Na$_3$Sr$_2$CaSb$_2$Bi (Amm2), (010) surface plane, 20.9 Å thick film by DFT (PBEsol) → average nearest-neighbor distance ⟨d$_{NN}$⟩ 3.155 Å, film thickness (nucleus to nucleus) 19.44 Å, shortest interatomic contact 2.979 Å
ZnO (I4cm), (110) surface plane, 13.5 Å thick film by HSE06 hybrid DFT → average nearest-neighbor distance ⟨d$_{NN}$⟩ 1.902 Å, film thickness (nucleus to nucleus) 11.94 Å, shortest interatomic contact 1.846 Å
BaNi$_2$Ga$_2$ (I4/mmm), (100) surface plane, 4.2 Å thick film by r2SCAN meta-GGA → average nearest-neighbor distance ⟨d$_{NN}$⟩ 2.543 Å, film thickness (nucleus to nucleus) 3.138 Å, shortest interatomic contact 2.392 Å
Ta$_2$AuAl, (110)-oriented film, about 8 Å thick, with gallium in place of the outermost aluminum by DFT (PBEsol) → average nearest-neighbor distance ⟨d$_{NN}$⟩ 2.733 Å, thickness excluding van der Waals radii 6.418 Å, nearest-neighbor distance between a substituted site and the rest of the film 2.825 Å
SrIrRh$_2$Ga$_4$ (R$\bar{3}$m), (10$\bar{1}$0) surface plane, 6.1 Å thick film by r2SCAN meta-GGA → average nearest-neighbor distance ⟨d$_{NN}$⟩ 2.539 Å, film thickness (nucleus to nucleus) 4.884 Å, shortest interatomic contact 2.370 Å
Li2BrI (Cm), (010) surface, 6.5 Å film by HSE06 hybrid DFT → average nearest-neighbor distance ⟨d$_{NN}$⟩ 2.520 Å, film thickness (nucleus to nucleus) 4.659 Å, shortest interatomic contact 2.422 Å
LaRhNiGa2 (P4/nmm), (100) surface, 8.5 Å film by r2SCAN meta-GGA → average nearest-neighbor distance ⟨d$_{NN}$⟩ 2.532 Å, film thickness (nucleus to nucleus) 6.767 Å, shortest interatomic contact 2.364 Å
ScAlGe (Cmcm), (100) surface plane, 9.8 Å thick film by r2SCAN meta-GGA → average nearest-neighbor distance ⟨d$_{NN}$⟩ 2.693 Å, film thickness (nucleus to nucleus) 7.965 Å, shortest interatomic contact 2.634 Å
Pt$_3$Cu (R$\bar{3}$m), (11$\bar{2}$0) surface plane, 5.4 Å thick film by r2SCAN meta-GGA → average nearest-neighbor distance ⟨d$_{NN}$⟩ 2.586 Å, film thickness (nucleus to nucleus) 3.982 Å, shortest interatomic contact 2.537 Å
NiZnAl$_4$ (I4$_1$/amd), (110) surface plane, 6.1 Å thick film by r2SCAN meta-GGA → average nearest-neighbor distance ⟨d$_{NN}$⟩ 2.419 Å, film thickness (nucleus to nucleus) 4.531 Å, shortest interatomic contact 2.374 Å
YScAg4 (Cmmm), (100) surface, 10.2 Å film by r2SCAN meta-GGA → average nearest-neighbor distance ⟨d$_{NN}$⟩ 2.904 Å, film thickness (nucleus to nucleus) 8.075 Å, shortest interatomic contact 2.841 Å
MoSSe (Pmmn), free-standing 2D crystal, thickness 1 layer by HSE06+D3 → average nearest-neighbor distance ⟨d$_{NN}$⟩ 2.422 Å, thickness excluding van der Waals radii 3.344 Å, lattice constant a 3.201 Å, unit-cell edge length b 5.535 Å
FeCo$_8$ (I4/mmm), (100) surface plane, 11.1 Å thick film by DFT (PBEsol) → average nearest-neighbor distance ⟨d$_{NN}$⟩ 2.384 Å, film thickness (nucleus to nucleus) 9.617 Å, shortest interatomic contact 2.329 Å
Ru$_3$Pt$_2$Ag (Cm), (010) surface plane, 5.4 Å thick film by r2SCAN meta-GGA → average nearest-neighbor distance ⟨d$_{NN}$⟩ 2.521 Å, film thickness (nucleus to nucleus) 4.477 Å, shortest interatomic contact 2.385 Å
Ca$_4$Zn$_3$In (I4/mmm), (100) surface plane, 5.2 Å thick film by r2SCAN meta-GGA → average nearest-neighbor distance ⟨d$_{NN}$⟩ 3.020 Å, film thickness (nucleus to nucleus) 2.951 Å, shortest interatomic contact 2.967 Å
CsK$_2$Sb (Fm$\bar{3}$m), (110) surface plane, 9.1 Å thick film by HSE06 hybrid DFT → average nearest-neighbor distance ⟨d$_{NN}$⟩ 3.619 Å, film thickness (nucleus to nucleus) 6.789 Å, shortest interatomic contact 3.562 Å
NiBi4 (P4/nbm), (101) surface, 9.0 Å film by DFT (PBEsol) → average nearest-neighbor distance ⟨d$_{NN}$⟩ 2.665 Å, film thickness (nucleus to nucleus) 7.056 Å, shortest interatomic contact 2.587 Å
ThCr2Si2-type BaRh2As2 (I4/mmm), (101) surface, 11.5 Å film by r2SCAN meta-GGA → average nearest-neighbor distance ⟨d$_{NN}$⟩ 2.580 Å, film thickness (nucleus to nucleus) 10.58 Å, shortest interatomic contact 2.349 Å
Au3Zn (P-6m2), (11-20) surface, 7.3 Å film by r2SCAN meta-GGA → average nearest-neighbor distance ⟨d$_{NN}$⟩ 2.643 Å, film thickness (nucleus to nucleus) 5.587 Å, shortest interatomic contact 2.558 Å
MgZn2O3, (10-10) film, about 10 Å thick ({211} on the underlying cubic axes), with Sn for the outermost Zn by DFT (PBEsol) → average nearest-neighbor distance ⟨d$_{NN}$⟩ 2.017 Å, thickness excluding van der Waals radii 9.947 Å, nearest-neighbor distance between a substituted site and the rest of the film 2.115 Å
Mg$_6$PtAg$_2$ (P$\bar{3}$m1), (10$\bar{1}$1) surface plane, 11.0 Å thick film by r2SCAN meta-GGA → average nearest-neighbor distance ⟨d$_{NN}$⟩ 2.683 Å, film thickness (nucleus to nucleus) 10.12 Å, shortest interatomic contact 2.568 Å
MgCd$_3$SSe$_3$ (Cm), (010) surface plane, 8.5 Å thick film by HSE06 hybrid DFT → average nearest-neighbor distance ⟨d$_{NN}$⟩ 2.525 Å, film thickness (nucleus to nucleus) 6.992 Å, shortest interatomic contact 2.375 Å
Ti$_4$AlSiC$_2$ (P$\bar{6}$m2), (11$\bar{2}$0) surface plane, 6.1 Å thick film by r2SCAN meta-GGA → average nearest-neighbor distance ⟨d$_{NN}$⟩ 2.161 Å, film thickness (nucleus to nucleus) 4.476 Å, shortest interatomic contact 1.976 Å
BiInO$_3$ (Pna2$_1$), (010) surface plane, 8.4 Å thick film by HSE06 hybrid DFT → average nearest-neighbor distance ⟨d$_{NN}$⟩ 2.089 Å, film thickness (nucleus to nucleus) 7.245 Å, shortest interatomic contact 2.012 Å
Ti$_2$NbCN$_2$ (I4mm), (110) surface plane, 6.4 Å thick film by r2SCAN meta-GGA → average nearest-neighbor distance ⟨d$_{NN}$⟩ 2.072 Å, film thickness (nucleus to nucleus) 4.532 Å, shortest interatomic contact 2.001 Å
MgSc3Ru2 (P4/mmm), (110) surface, 4.5 Å film by r2SCAN meta-GGA → average nearest-neighbor distance ⟨d$_{NN}$⟩ 2.644 Å, film thickness (nucleus to nucleus) 2.309 Å, shortest interatomic contact 2.528 Å
Pt$_2$PdNi$_6$ (P4$_2$/mnm), (100) surface plane, 11.5 Å thick film by DFT (PBEsol) → average nearest-neighbor distance ⟨d$_{NN}$⟩ 2.446 Å, film thickness (nucleus to nucleus) 10.20 Å, shortest interatomic contact 2.318 Å
NiTe (R3m), (11$\bar{2}$0) surface plane, 20.7 Å thick film by r2SCAN meta-GGA → average nearest-neighbor distance ⟨d$_{NN}$⟩ 2.514 Å, film thickness (nucleus to nucleus) 19.47 Å, shortest interatomic contact 2.459 Å
BaCaSn (Pnma), (010) surface plane, 10.5 Å thick film by HSE06 hybrid DFT → average nearest-neighbor distance ⟨d$_{NN}$⟩ 3.267 Å, film thickness (nucleus to nucleus) 8.234 Å, shortest interatomic contact 3.088 Å
Fe5O8 (C2/m), (110) surface, 4.8 Å film by r2SCAN meta-GGA → average nearest-neighbor distance ⟨d$_{NN}$⟩ 1.853 Å, film thickness (nucleus to nucleus) 3.739 Å, shortest interatomic contact 1.743 Å
Hf$_2$V$_3$Fe (P6$_3$/mmc), (10$\bar{1}$0) surface plane, 13.3 Å thick film by r2SCAN meta-GGA → average nearest-neighbor distance ⟨d$_{NN}$⟩ 2.587 Å, film thickness (nucleus to nucleus) 11.81 Å, shortest interatomic contact 2.392 Å
NbFeS$_5$ (P2$_1$/m), free-standing 2D crystal, 2-layer by rVV10 → average nearest-neighbor distance ⟨d$_{NN}$⟩ 2.266 Å, thickness excluding van der Waals radii 15.45 Å, mean interlayer distance 8.038 Å